First-principles data

Compound  Case  Functional  Remark  log10 of the forward turnover frequency in s⁻¹ at 250 °C, neglecting the reverse reaction
bare TiN(100)  reaction RuO4 → RuO3* + O* at a full inhibitor layer of methanesulfonic acid (bound by MeSO3H → CH3SO3* + ½ H2; 5.6 per nm²), less one molecule per cell,, 1.78 nm² cell, gas at 10 Pa  transition-state theory on optB88-vdW//r2SCAN+rVV10  not checked against measurements; a higher saddle may lie on the way; no saddle was found; the products lie above the transition state; with estimated vibrations  -1.5